Simulation summary

compound & symmetry & system & method & remark & spin-up minus spin-down p occupation in the atom's PAW sphere [electrons] \\
\hline
beta-trisilicon tetranitride & - & Ti–vacancy defect pair (TiSi–VN), charge -2, spin 1/2, on the N site with 3 Si at a mean 1.74 Å, about Cs symmetry, nucleus: N with 2 Si at 1.67 to 1.68 Å and 1 Ti at 2.00 Å, 2.0 Å from the atom with the most spin & HSE & - & -0.007 \\
corundum (aluminum(III) oxide) & - & As incorporated on the Al sublattice (AsAl), charge -3, spin 1/2, about C1 symmetry, nucleus: O with 4 Al at 1.82 to 2.02 Å, 2.82 Å from the atom with the most spin & HSE & this charge is never the stable one & 0.020 \\
wurtzite AlN & P63mc & C on N's site next to interstitial H, charge +1, spin 1/2, about Cs symmetry, nucleus: N with 4 Al at 1.87 to 1.90 Å, 3.03 Å from the atom with the most spin, mean of 2 alike & HSE & - & 0.038 \\
ferroelectric orthorhombic hafnium(IV) oxide & - & N incorporated on the O sublattice (NO), charge 0, spin 1/2, on the O site with 3 Hf at a mean 2.10 Å, about C1 symmetry, nucleus: O with 4 Hf at 2.13 to 2.24 Å, 2.78 Å from the atom with the most spin & HSE & the electron may be partly the host's own & 0.019 \\
indium gallium zinc oxide & P2/m, no. 10 & N–Zn defect pair (NO–ZnGa), Ga and Zn ordered in rows, charge +1, spin 1/2, on the O site with 2 Ga and 2 Zn at a mean 1.99 Å, about Cs symmetry, nucleus: N with 1 O at 1.35 Å, 1 Ga at 1.88 Å and 2 Zn at 2.18 to 2.20 Å, part of the defect and with the most spin & HSE & this charge is never the stable one & 0.363 \\
B4 zinc monoxide & - & Ag incorporated on the Zn sublattice (AgZn), charge 0, spin 1/2, about C3v symmetry, nucleus: O with 3 Zn at 1.93 to 1.95 Å and 1 Ag at 2.21 Å, 2.21 Å from the atom with the most spin, mean of 3 alike & HSE & - & 0.053 \\
m-zirconium(IV) oxide & - & Fe incorporated on the Zr sublattice (FeZr), charge 0, spin 2, about C1 symmetry, nucleus: O with 1 Fe at 1.82 Å and 2 Zr at 2.15 to 2.20 Å, 1.82 Å from the atom with the most spin & HSE & the ground state is unsure & 0.041 \\
hafnium zirconate & Pc, no. 7 & Si incorporated on the Hf sublattice (SiHf), polar orthorhombic phase, Hf and Zr in alternate (001) planes, charge -1, spin 1/2, about C1 symmetry, nucleus: O with 1 Si at 1.69 Å and 2 Zr at 2.09 to 2.27 Å, 1.69 Å from the atom with the most spin & HSE & - & 0.028 \\
MgO & Fm-3m & vacancy of Mg next to a vacancy of Mg, charge -2, spin 1, about D2h symmetry, nucleus: O with 5 Mg at 2.01 to 2.06 Å, 3.16 Å from the atom with the most spin, mean of 4 alike & HSE & - & 0.023 \\
low quartz (silicon(IV) oxide) & - & As–C defect pair (AsSi–CO), charge 0, spin 1/2, about C1 symmetry, nucleus: O with 1 C at 1.35 Å and 1 Si at 1.64 Å, 1.35 Å from the atom with the most spin & HSE & - & 0.082 \\
sinoite (disilicon dinitride oxide) & - & B incorporated on the Si sublattice (BSi), charge 0, spin 1/2, about C1 symmetry, nucleus: O with 1 B at 1.45 Å and 1 Si at 1.62 Å, 2.45 Å from the atom with the most spin & HSE & - & 0.037 \\
hafnon (hafnium(IV) silicate) & - & N–vacancy defect pair (NO–VO), charge 0, spin 1/2, about Cs symmetry, nucleus: O with 1 Si at 1.64 Å and 2 Hf at 2.11 to 2.24 Å, 1.64 Å from the atom with the most spin, mean of 2 alike & HSE & this charge is never the stable one & 0.031 \\